At the r2SCAN level, FeB$_{2}$ (#62) shows a heat of formation of -0.14 eV atom⁻¹.

According to r2SCAN, La$_{10}$Si$_{8}$O$_{3}$ (#191) has a bulk modulus of 84 GPa.

At the r2SCAN with HSE06 band edges level, LaSi2 on Ga2AsSb(001) (remark: this method failed a lab check: a barrier's change between two contacts on one III–V crystal; this method failed a lab check: a barrier's change between two nitrides or other such compounds on Si or Ge) shows a Φ$_{Bn}$ of -0.00418 eV and a Φ$_{Bp}$ of 0.416 eV.

At the r2SCAN+rVV10 level, P-3m1 MgCl2(0001) on Fd-3m C(110) shows an ideal work of separation (W$_{sep}$) of 0.250 J m⁻², a minimum atom–atom distance between film and substrate of 3.34 Å and an interface dipole of -0.0520 eV.

According to r2SCAN+rVV10, Pm-3m TiRu(111) on R-3m Bi2Se3(0001) has a minimum atom–atom distance between film and substrate of 2.60 Å and an interface dipole of -0.300 eV.

According to r2SCAN+rVV10, Nb(100) [Im$\bar{3}$m] deposited on HfZrO$_{4}$(110) [P$\bar{1}$] [baddeleyite (110)], lattice match 4 (remark: this method failed a lab check: work of separation) has an ideal work of separation (W$_{sep}$) of 2.15 J m⁻².

According to r2SCAN+rVV10, Ge(100) [Fd$\bar{3}$m] deposited on MgO(100) [Fm$\bar{3}$m] has an ideal work of separation (W$_{sep}$) of 0.866 J m⁻², a minimum atom–atom distance between film and substrate of 2.30 Å and an interface dipole of 1.79 eV.

According to HSE06 + spin-orbit coupling, the junction between GaAsSb (Sb fraction 0.125) and AlGaAs (Al fraction 0.4375), pseudomorphic on AlAs$_{0.875}$Sb$_{0.125}$(001) has a barrier height for electrons going from GaAs$_{0.875}$Sb$_{0.125}$ to Al$_{0.4375}$Ga$_{0.5625}$As of 0.405 eV, a barrier height for holes going from GaAs$_{0.875}$Sb$_{0.125}$ to Al$_{0.4375}$Ga$_{0.5625}$As of 0.376 eV, a calculated band gap E$_{g}$ of GaAs$_{0.875}$Sb$_{0.125}$ of 0.956 eV and a calculated band gap E$_{g}$ of Al$_{0.4375}$Ga$_{0.5625}$As of 1.74 eV.

According to r2SCAN+rVV10, BN(0001) [P6$_{3}$/mmc] deposited on RbSmSe$_{2}$(0001) [R$\bar{3}$m] has an ideal work of separation (W$_{sep}$) of 0.183 J m⁻², a minimum atom–atom distance between film and substrate of 3.28 Å and an interface dipole of 0.0905 eV.

At the r2SCAN+rVV10 with HSE06 band edges level, a film of ZnSe$_{2}$(100) [Pa$\bar{3}$] on BaSnO$_{3}$(100) [Pm$\bar{3}$m] shows a barrier height for holes going from ZnSe$_{2}$ to BaSnO$_{3}$ of 1.96 eV and a barrier height for electrons going from BaSnO$_{3}$ to ZnSe$_{2}$ of 1.02 eV.

At the r2SCAN+rVV10 with HSE06 band edges level, a film of NaHoS$_{2}$(10$\bar{1}$4) [R$\bar{3}$m] on Al$_{2}$O$_{3}$(100) [C2/m] (remark: 4f levels left out) shows a barrier height for holes going from NaHoS$_{2}$ to Al$_{2}$O$_{3}$ of 2.56 eV and a barrier height for electrons going from Al$_{2}$O$_{3}$ to NaHoS$_{2}$ of -0.973 eV.

According to r2SCAN+rVV10, ZrN(100) [Fm$\bar{3}$m] deposited on CuInTe$_{2}$(001) [I$\bar{4}$2d] (remark: this method failed a lab check: work of separation) has an ideal work of separation (W$_{sep}$) of 1.36 J m⁻².

At the r2SCAN+rVV10 with HSE06 band edges level, a SrNbO$_{3}$(010) [Pnma] contact to UO$_{3}$(100) [Pm$\bar{3}$m] (remark: this method failed a lab check: a barrier's change between two metals on one substrate) shows a Φ$_{Bn}$ of 0.332 eV and a Φ$_{Bp}$ of 2.01 eV.

At the r2SCAN+rVV10 with HSE06 band edges level, a vertical PdS$_{2}$/HfS$_{2}$ heterostructure of monolayers shows a barrier height for electrons going from HfS$_{2}$ to PdS$_{2}$ of 0.844 eV.

At the r2SCAN+rVV10 level, Sr$_{3}$P$_{2}$O$_{8}$(0001) [R$\bar{3}$m] deposited on Si(100) [Fd$\bar{3}$m] shows a minimum atom–atom distance between film and substrate of 1.75 Å and an interface dipole of -3.04 eV.

According to r2SCAN+rVV10, SmSF(001) [P4/nmm] deposited on MoSe$_{2}$(0001) [P6$_{3}$/mmc] has an ideal work of separation (W$_{sep}$) of 0.304 J m⁻², a minimum atom–atom distance between film and substrate of 3.57 Å and an interface dipole of 0.0324 eV.